Simulation summary

r2SCAN+rVV10 predicts that P42/nmc-phase HfO2 (tetragonal) (epitaxially strained to the (011) plane of the polar phase at +3% biaxial strain, in its own lowest-energy orientation) (remark: the tetragonal cell is distorted, and is tetragonal only on average) has a Hf effective coordination number of 6.0, a d_mean(Hf), bond length of 2.118 angstrom, an O effective coordination number of 3.1 and a d_mean(O), bond length of 2.120 angstrom.